First-principles data

Compound	Theory	Remark	Minimum adatom–W distance in the ground-state adsorption geometry [Å]	Adsorption height at the most stable site, measured from the clean surface's topmost atom [Å]	Bader charge at the most stable site [e]	abs(ms) of the adatom from Hirshfeld partitioning, lowest-energy adsorption site [μB]
a single Zn adatom on bare tetragonal W2N(001), of the β-Mo2N type	rev-vdW-DF2	the surface is metastable, as it has a lower form	2.70	1.42	-0.12	0.00